Calculated properties

With rev-vdW-DF2, we obtain for the Ru adatom on O-precovered Ru(0001) (11.8 O/nm²) (surface cell area 1.02 nm²) a net Bader charge of the adsorbate of 0.77 e, a ΔΦ_ads of -0.52 eV and an upper end of the adsorbate's harmonic vibrational spectrum of 264 cm-1.